hybrid DFT (HSE06) gives lead(II) titanate(100) in P21/m (Pb-terminated, with O beneath, from the bulk band edges) an ionization potential of 5.66 eV. In experiments on PbTiO3 (P4mm), the ionisation energy is 6.9 eV (valence band maximum relative to vacuum).

hybrid DFT (HSE06) predicts that the (001) surface of In2O(PO4) in P-1 (ending in O over In and In, from the bulk band edges) has an ionization potential of 6.14 eV.